First-principles data

Pd2AlBi (P4/nmm), (001) surface
functional: DFT (r2SCAN)
E$_{ad}$ of F using r²SCAN: 0.14 eV